Calculated properties

(0001) face of wurtzite-structure ZnO after hydroxylation, carrying 5.6 OH bridges per nm², F atom (bonded to 2 Zn of the surface) of reacted NF3 (split into NO (with O from the slab, on O) and 3 × F (on Zn)), coverage = 0.92/nm2 / HSE06 ΔSCF on r²SCAN+rVV10 geometries (remark: not checked against measurements; the slab has an unscreened polarization field; other products may be lower) / F 1s core-electron binding energy shift (ΔCEBE) relative to F bound to N in an isolated NF3 molecule -8.42 eV
splitting of adsorbed Al(CH3CH(CH2)CH3)F2 into surface-bound Al(CH3CH(CH2)CH3)F and one fluorine adatom on the Al/Ru-terminated (110) face of RuAl / RPBE//rev-vdW-DF2 (remark: the top lies below the separated reactants or products) / barrier height from the adsorbed reactant to the transition state 0.53 eV / saddle-point energy with respect to the gaseous reactant -0.10 eV
baddeleyite (ZrO2), N(O)–N(O), charge +1, spin 1/2, on the O site with 3 Zr at a mean 2.09 Å and the O site with 3 Zr at a mean 2.09 Å, about C1 symmetry, nucleus: N with 1 N at 1.35 Å and 3 Zr at 2.21 to 2.22 Å, part of the defect, 1.35 Å from the atom with the most spin / r²SCAN on HSE06 geometries (remark: the sign means little, as η is near 1) / e²Qq/h (¹⁴N) 3.22 MHz
cyclo[CH2CHCHCHCHCHCHCH]* → cyclo[CCHCH2CHCHCHCHCH]* + H* on Rh(100) / harmonic transition-state theory on optB88-vdW//rev-vdW-DF2 (remark: the same calculation in rev-vdW-DF2 missed its lab check on barriers) / decadic logarithm of the forward rate coefficient in s⁻¹ at 200 °C 6.3 / decadic logarithm of the forward rate coefficient in s⁻¹ at 300 °C 7.5 / decadic logarithm of the forward rate coefficient in s⁻¹ at 400 °C 8.4 / log10 k_b (s⁻¹ per site, unit coverages) at 300 °C 8.8
H3PO4-mediated Si–N bond cleavage in the Si(NHSiH3)2(NH2)-NH2 cluster model of SiN_x in water, 3 additional explicit H₂O, etchant at 1 mol L⁻¹, alternative pathway (associative) rather than the lowest found / LC-ωPBE-D3(BJ)/SMD//B3LYP-D4 (remark: this method missed its lab check; ωB97M-V's Si-N barriers are far below those from measured etch rates) / Gibbs energy of activation at 25 °C taken as the largest increase from the reactants or any preceding minimum 20.4 kJ mol⁻¹
transition state of the gas-phase ligand metathesis of GeH2Cl2 with AlH3 yielding GeH3Cl and AlH2Cl, on the singlet potential energy surface / ωB97X-D3(BJ) / length of the forming Al–Cl bond 2.23 angstrom / Mayer bond order of the incipient Al···Cl bond 0.75
β-Si3N4(0001) with 6.0 NH2 and 6.0 NH per nm², reaction Cr(CO)6 → Cr(CO)5* + CO (neutral ligand's displacement), 1.50 nm² cell / r²SCAN+rVV10 / net Bader charge of the reacting N atom at the saddle point -1.54 e / net Bader charge of the reacting Cr atom at the saddle point 1.27 e / net Bader charge of the reacting C atom at the saddle point 1.14 e
surface reaction SiH3Cl* → SiH3* + Cl* over NiSi(111) (Ni/Si termination) at a Me-amd coverage of 1.9 per nm², 1.54 nm² cell, Me-amd: N,N'-dimethylacetamidinate / harmonic transition-state theory on rev-vdW-DF2 (remark: this method missed its lab check on clean surfaces' barriers; an adsorbed state may be short-lived; the saddle has no imaginary mode on a rigid slab; the layer rearranges into a higher form than its reference, and a lower one may exist; the search may have missed a lower arrangement of the layer; a lower path, on which other bonds change too, may exist; the barrier may be too low, as DFT didn't follow the whole path; getting through the layer probably has a higher barrier) / decadic logarithm of the forward rate coefficient in s⁻¹ at 200 °C 6.0 / decadic logarithm of the forward rate coefficient in s⁻¹ at 300 °C 6.9 / decadic logarithm of the forward rate coefficient in s⁻¹ at 400 °C 7.5